First-principles data

crystal & symmetry & method & remark & result \\
\hline
BaFeSeO6 & P312 & r2SCAN+rVV10 & doubtful & electron effective mass 4.78 m_0 \\
trigonal calcium aluminum carbide (CaAl$_{2}$C$_{2}$) & P$\bar{3}$m1, No. 164 & DFT-PBEsol & - & static k value 19.6 \\
Pt4Pd3Si & I4/mmm & hybrid DFT (HSE06) & - & volume 14.6 Å^3/atom \\
rhombohedral La-Pd-Cu compound LaPdCu$_{2}$ & R3m, No. 160 & DFT (r2SCAN) & - & N(E) within ~0.2 eV of E$_{F}$ 0.476 states/eV per atom; Fermi-surface average of v$_{F}$ 4.436 10⁵ m/s \\
Hf2TeSeS8 & P-1 & vdW-DF3-opt2 & doubtful: the cell and its end members may not have kept one structure & energy of mixing ΔE$_{mix}$ (reference states: HfTeS$_{4}$ and HfSeS$_{4}$, both in space group C2/m) 4.329 meV atom⁻¹ \\
FePb & Cmmm & r2SCAN+rVV10 & - & net magnetization 1.35 Bohr magnetons per atom \\
rhombohedral HgInPTe & R3m, No. 160 & DFT-PBEsol & - & volume 29.5 Å^3/atom \\
tetragonal Sc-Nb-Sn compound ScNbSn & P4/nmm, No. 129 & DFT (LDA) & doubtful: it includes the strain energy of another functional's geometry & E$_{f}$ -0.47 eV per atom \\
monoclinic yttrium lutetium tantalum oxide (YLuTa$_{2}$O$_{8}$) & C2, No. 5 & AM05 & doubtful: it includes the strain energy of another functional's geometry & energy of mixing ΔE$_{mix}$ (reference states: YTaO$_{4}$ and LuTaO$_{4}$, both in space group C2/c) 0.920 meV atom⁻¹ \\
hexagonal yttrium silver telluride (Y$_{2}$Ag$_{2}$Te) & P$\bar{6}$m2, No. 187 & DFT (r2SCAN) & - & E$_{f}$ -0.70 eV per atom \\
tetragonal niobium cobalt germanide (NbCoGe) & P4/nmm, No. 129 & BEEF-vdW & - & E$_{f}$ -0.40 eV per atom \\
tetragonal beryllium zinc sulfide (BeZnS$_{2}$) & P$\bar{4}$m2, No. 115 & DFT-PBEsol & - & volume 16.6 Å^3/atom \\